- isolated Li⁰–Be⁰ atom pair, energies in the center-of-mass system, classical scattering by the repulsive branch of the lowest state identified: scalar-relativistic r2SCAN (remark: not checked against measurements) diffusion cross-section Q⁽¹⁾ at E = 100 eV 0.685 Å², diffusion cross-section Q⁽¹⁾ at E = 300 eV 0.268 Å², diffusion cross-section Q⁽¹⁾ at E = 1000 eV 0.0689 Å²
- amorphous InGaZnO4 surface with an OH density of 6.9 nm⁻², reaction O-H* + In(acac)3 → O-In(acac)2* + Hacac (first ligand exchange), 1.16 nm² surface cell: r2SCAN+rVV10 (remark: this method missed its lab check on barriers; crowded by its periodic images; one patch of a glass that a learned potential made) forward reaction barrier from the adsorbed state 0.61 eV, apparent barrier referenced to separated reactants -1.36 eV, activation energy of the reverse reaction starting from the adsorbed products 0.04 eV
- densified vitreous SiO2, reaction Si-O + H2O → Si-OH + H-O of one molecule with one Si-O bond, TS, one representative site with initial d(Si–O) = 1.63 Å and ∠Si–O–Si = 131°, attacked Si neighbors 4 O, leaving O neighbors 2 Si: r2SCAN+rVV10 (remark: the glass is a bond-switching model; the attacked bond doesn't fully break) imaginary frequency (rest of the glass fixed) 956 cm⁻¹, d(Si–O) between the attacked and leaving atoms 1.89 angstrom, Si–O distance (attacked atom to the molecule's O) 1.81 angstrom, internuclear distance r from the transferred H to the O of the attacking molecule 1.26 angstrom, d(O_leaving–H_transferred) 1.18 angstrom
- gaseous AlMe(iBu), name: isobutyl(methyl)aluminium: ωB97X-D3(BJ) zero point energy (ZPE) 4.261 eV
- AlNi (space group Pm-3m, no. 221), under [100] uniaxial tensile stress: r2SCAN meta-GGA elastic strain energy per atom under a tensile strain of 15% 56.0 meV atom⁻¹, elastic strain energy per atom under a tensile strain of 17.5% 72.0 meV atom⁻¹, elastic strain energy per atom under a tensile strain of 20% 89.5 meV atom⁻¹, elastic strain energy per atom under a tensile strain of 22.5% 108.8 meV atom⁻¹, elastic strain energy per atom under a tensile strain of 25% 129.7 meV atom⁻¹, elastic strain energy per atom under a tensile strain of 27.5% 153.6 meV atom⁻¹
- Si0.5Ge0.5(100)-(2×1), with one H on each dimer atom, etch step (*Ge)2(*SiH)GeH + HF(g) → (*Ge)2(*SiH)GeF + H2(g) (HF replacing H), 1.22 nm² surface cell: r2SCAN+rVV10 (remark: this method missed its lab check on barriers; a lower path may exist; one random arrangement of the alloy) intrinsic barrier from the adsorbed state 1.47 eV, energy of the TS referenced to the separated reactants 1.24 eV, Ea,rev (from the adsorbed products) 1.68 eV, Ea,overall (largest rise from any state to a later one, incl. desorption) 1.47 eV
- slab model of the monoclinic HfO2 (-111) surface (P21/c, free-standing, 3 cation layers), adsorbate-free: r2SCAN+rVV10 (remark: the same calculation in HSE06 missed its lab check; the k-mesh can miss a band edge) ionization energy (IE) from the bulk VBM to the mean vacuum level of the two faces 7.27 eV
- diamond cubic Si (space group Fd-3m), Al on Si's site next to interstitial Fe, charge 0, spin 3/2, about Cs symmetry, nucleus: Si with 3 Si at 2.35 to 2.36 Å, 1 Al at 2.49 Å and 1 Fe at 2.68 Å, 2.68 Å from the atom with the most spin: r2SCAN on HSE06 geometries Voronoi spin population of the atom 0.047 electrons
- amorphous InGaZnO_x (In/Ga/Zn molar ratio 2/1/1), O atom (bonded to 1 In and 2 Ga; to 1 In, 2 Ga and 1 Zn without the defect; 2.46 Å from the defect) at an O vacancy holding two H (charge +2; as one H on metal and a hydroxyl; the missing O was bonded to 1 In, 1 Ga and 1 Zn; nearest metals Ga at 1.8 Å, Zn at 2.1 Å, In at 2.1 Å, Ga at 3.0 Å and Zn at 3.6 Å): LAK on r2SCAN geometries (remark: such values missed their lab check; a learned potential made the glass; includes a lasting rearrangement of the glass) ¹⁷O quadrupolar coupling constant C_Q 4.44 MHz
- dissociation of adsorbed RuH(PF3)3 into adsorbed RuH(PF3)2 and adsorbed PF3 on the Ru/Si-terminated (110) surface of CsCl-type RuSi: r2SCAN+rVV10//rev-vdW-DF2 (remark: this method puts whole depositions too far uphill) energy of reaction with all species adsorbed separately -0.06 eV
- [Ga(C2H3N3)(OH)(H2O)4]2+ in water, octahedral, singlet, ligand bound by 1 ring N, protonated at ring N; ligand, in any protonation state: 1,2,4-triazole: B3LYP-D4/C-PCM with 12 explicit outer waters average distance between Ga and the coordinating ring N of the ligand 2.057 angstrom, average Ga–O(hydroxide) bond length 1.875 angstrom, mean gallium–oxygen distance for inner-sphere water ligands 2.055 angstrom, number of solute–outer water hydrogen bonds with the solute as donor 9, nHB accepted from outer-shell waters 3
- gas-phase reaction Ti(NEtMe)4 → TiH(NEtMe)3 + MeN=CHMe: ωB97M(2)//PBE0-D3(BJ) (remark: not checked against measurements) Δ‡H at 298 K (one step) 177.4 kJ mol⁻¹